Simulation summary

We ran WC on a Pt_i× center in tetragonal ZrPt5Zn4 (space group P4/mmm, no. 123) (40-atom supercell) and found that its DOS within ~0.4 eV of E_F is 0.363 states/eV per atom.